crystal & space group & method & result & expt. \\
\hline
(110) B3 beryllium selenide surface & - & r²SCAN+rVV10 & ionization potential 6.21 eV & - \\
rock-salt thorium(IV) carbide & Fm-3m & r²SCAN+rVV10 & bulk modulus of elasticity 141 GPa; rigidity modulus 79 GPa; elastic modulus 200 GPa & bulk modulus = 109 GPa \\
ScAsTe & Cmcm & GGA-PBE & volume per atom 26.5 Å³/atom & - \\
CdAlCl4 & P-1 & r²SCAN & volume per atom 29.2 Å³/atom & - \\